Simulation summary

compound, case, method, remark, result
amorphous Ga2O3, interstitial Ag, HSE06, this method missed its lab check; a learned potential made the glass; only 3 of 6 sites gave a value, "1σ site-to-site variation in the vertical trap level above E_V, charge state change -1 to 0 0.88 eV"
glassy Hf16.67O66.67Si16.67, nitrogen substituting for oxygen, HSE06, this method missed its lab check; a learned potential made the glass, "1σ site-to-site variation in the vertical trap level above E_V, charge state change 0 to -1 0.21 eV; 1σ site-to-site variation in the vertical trap level above E_V, charge state change -1 to 0 0.35 eV"
glassy Al18.18O63.64Zr18.18, fluorine at an interstitial site, HSE06, this method missed its lab check; a learned potential made the glass, "1σ site-to-site variation in the vertical trap level above E_V, charge state change 0 to -1 0.28 eV"
glassy O71.43Ta28.57, fluorine at an interstitial site, HSE06, this method missed its lab check; a learned potential made the glass, "1σ site-to-site variation in the vertical trap level above E_V, charge state change 0 to -1 0.16 eV"